Calculated properties

Task: estimate the DFT-LDA result for Pb substituting for In (site 3 of 3) in In5P3As2 (space group C2) (1 in 20).
Answer: computed HOMO-LUMO energy gap ΔEHL 0.000 eV

Q: What does HSE06 hybrid DFT give for Ga at the Zr position in monoclinic ZrS3 (space group P2_1/m, no. 11) (on 1 of 8 sublattice sites)?
A: The computed HOMO-LUMO energy gap ΔEHL is 0.834 eV, the M_tot per cell is 1 μ_B and the maximum spin magnetic moment on a single atom is 0.148 μ_B.

Q: What does rev-vdW-DF2 give for Pd substituting for Mg in Mg3N2 (space group Ia-3) (1 in 24)?
A: The computed HOMO-LUMO energy gap ΔEHL is 0.147 eV.

Q: What does HISS give for a neutral S-site vacancy (site 4 of 4) in monoclinic ZnCd4S4Te (space group Cm, no. 8) (30-atom supercell)?
A: The computed HOMO-LUMO energy gap ΔEHL is 0.738 eV.

Q: What does HSE06 hybrid DFT give for neutral S on the Te site (site 2 of 2) in hexagonal Mo3WS4Te4 (space group P-6m2, no. 187) (48-atom supercell)?
A: The computed HOMO-LUMO energy gap ΔEHL is 0.000 eV.

Task: estimate the HSE12s result for a neutral Li vacancy (12-fold site) in Li7AuN2 (space group Cmmm) (40-atom cell).
Answer: computed HOMO-LUMO energy gap ΔEHL 0.077 eV, M_tot per cell 1.001 μ_B and maximum spin magnetic moment on a single atom 0.430 μ_B

Task: estimate the PBE0-1/3 result for a neutral F-site vacancy (site 1 of 6) in triclinic Rh2BaF12 (space group P-1, no. 2) (30-atom supercell).
Answer: computed HOMO-LUMO energy gap ΔEHL 3.106 eV, M_tot per cell 7 μ_B and maximum spin magnetic moment on a single atom 1.209 μ_B

Q: What does HSE06 hybrid DFT give for Cl substituting for N in gamma-Ge3N4 (space group Fd-3m) (6.25% Cl)?
A: The computed HOMO-LUMO energy gap ΔEHL is 0.716 eV.

Q: What does DFT (PBEsol) give for vanadium at the Cd position in rock salt CdS (space group Fm-3m, no. 225) (V doping level: 12.5%)?
A: The computed HOMO-LUMO energy gap ΔEHL is 0.000 eV.

Task: estimate the RS-DDH result for Hf substituting for Bi (site 2 of 2) in BiTaO4 (space group P-1) (1 in 4).
Answer: computed HOMO-LUMO energy gap ΔEHL 0.000 eV, M_tot per cell 1 μ_B and maximum spin magnetic moment on a single atom 0.325 μ_B

Task: estimate the HSE06 hybrid DFT result for Ga substituting for Sn in Si5Ge4Sn (space group Cm) (1 in 5).
Answer: computed HOMO-LUMO energy gap ΔEHL 0.000 eV

Task: estimate the DFT (PBEsol) result for Pt at the Cu position in stannite SnCdCu2Se4 (space group I-42m, no. 121) (on 1 of 8 sublattice sites).
Answer: computed HOMO-LUMO energy gap ΔEHL 0.000 eV

Task: estimate the DFT (PBEsol) result for Zn substituting for Ga (next to 3 As and 1 Sb) in In2GaAs2Sb (space group P1) (1 in 6).
Answer: computed HOMO-LUMO energy gap ΔEHL 0.000 eV

Q: What does Hartree-Fock give for neutral Ta on the La site in monoclinic TaLaSr2O6 (space group P2_1/c, no. 14) (40-atom supercell)?
A: The computed HOMO-LUMO energy gap ΔEHL is 6.745 eV.

Task: estimate the DD-RSH-CAM result for a neutral Rb-site vacancy (6-fold site) in triclinic RhRb3F6 (space group P-1, no. 2) (30-atom supercell).
Answer: computed HOMO-LUMO energy gap ΔEHL 3.942 eV, M_tot per cell 1 μ_B and maximum spin magnetic moment on a single atom 0.828 μ_B

Q: What does rVV10 give for Cu substituting for In in InSiTe3 (space group P-31m) (1 in 6)?
A: The computed HOMO-LUMO energy gap ΔEHL is 0.000 eV.

Task: estimate the DFT (PBEsol) result for In at the Si position (site 5 of 6) in monoclinic Si3Ge2Sn (space group Pm, no. 6) (on 1 of 12 sublattice sites).
Answer: computed HOMO-LUMO energy gap ΔEHL 0.000 eV

Task: estimate the SG4 result for Ga at the Mg position in tetragonal Ag2MgGeO4 (space group I-4, no. 82) (on 1 of 4 sublattice sites).
Answer: computed HOMO-LUMO energy gap ΔEHL 0.000 eV

Q: What does RS-DDH give for a neutral interstitial H atom in orthorhombic ZnCdMgSe3 (space group Imm2, no. 44) (30-atom supercell)?
A: The computed HOMO-LUMO energy gap ΔEHL is 1.599 eV, the M_tot per cell is 1 μ_B and the maximum spin magnetic moment on a single atom is 0.449 μ_B.

Q: What does HSE06 hybrid DFT give for a neutral Al vacancy (site 2 of 2) in In4GaAl2As7 (space group R3m) (42-atom cell)?
A: The computed HOMO-LUMO energy gap ΔEHL is 0.000 eV.

Task: estimate the r2SCAN meta-GGA result for a neutral Si vacancy (site 2 of 8) in SiGe (space group R3m) (48-atom cell).
Answer: computed HOMO-LUMO energy gap ΔEHL 0.000 eV

Task: estimate the DD-RSH-CAM result for Pd at the Nb position in monoclinic NbLaO4 (on 1 of 4 sublattice sites).
Answer: computed HOMO-LUMO energy gap ΔEHL 2.480 eV, M_tot per cell 1 μ_B and maximum spin magnetic moment on a single atom 0.279 μ_B

Q: What does DFT (PBEsol) give for Co at the Pt position in cubic AlPtMnTi (space group F-43m, no. 216) (on 1 of 8 sublattice sites) (remark: doubtful: the moment doesn't fit the electron count, so bands are partly filled on this k-mesh)?
A: The computed HOMO-LUMO energy gap ΔEHL is 0.000 eV.

Q: What does MGGAC give for Bi at the Ge position (site 3 of 3) in rhombohedral Sn2Ge3Te5 (space group R3m, no. 160) (Bi doping level: 16.7%)?
A: The computed HOMO-LUMO energy gap ΔEHL is 0.000 eV.

Q: What does MS1 give for Mn at the Li position (site 1 of 2) in rhombohedral PbLi2F6 (space group R3, no. 146) (on 1 of 8 sublattice sites)?
A: The computed HOMO-LUMO energy gap ΔEHL is 0.000 eV.

Task: estimate the HSE06 hybrid DFT result for In substituting for W in a sheet of WMoS3Se (1 in 6).
Answer: computed HOMO-LUMO energy gap ΔEHL 0.813 eV, M_tot per cell 1 μ_B and maximum spin magnetic moment on a single atom 0.476 μ_B

Task: estimate the HSE06 hybrid DFT result for a neutral In-site vacancy (site 2 of 2) in triclinic GaInBAs3 (space group P1, no. 1) (24-atom supercell).
Answer: computed HOMO-LUMO energy gap ΔEHL 0.000 eV

Q: What does HISS give for a neutral La-site vacancy (6-fold site) in monoclinic La4N2O3 (space group C2/m, no. 12) (45-atom supercell)?
A: The computed HOMO-LUMO energy gap ΔEHL is 1.873 eV, the M_tot per cell is 3 μ_B and the maximum spin magnetic moment on a single atom is 0.893 μ_B.

Task: estimate the HSE06 hybrid DFT result for neutral C on the S site in orthorhombic LiCNS (space group Pnma, no. 62) (32-atom supercell).
Answer: computed HOMO-LUMO energy gap ΔEHL 2.424 eV, M_tot per cell 2 μ_B and maximum spin magnetic moment on a single atom 0.670 μ_B

Task: estimate the r2SCAN+D3(BJ) result for Al substituting for Sn (site 1 of 2) in Zr2TiSn2Se10 (space group P3m1) (1 in 6).
Answer: computed HOMO-LUMO energy gap ΔEHL 0.000 eV

Task: estimate the HISS result for a neutral Sb vacancy (site 1 of 3) in InAl5P3Sb3 (space group P3m1) (48-atom cell).
Answer: computed HOMO-LUMO energy gap ΔEHL 0.000 eV

Task: estimate the HSE06 hybrid DFT result for Ir at the Sn position in orthorhombic SnSrO3 (space group Imma, no. 74) (on 1 of 6 sublattice sites).
Answer: computed HOMO-LUMO energy gap ΔEHL 1.669 eV, M_tot per cell 1 μ_B and maximum spin magnetic moment on a single atom 0.588 μ_B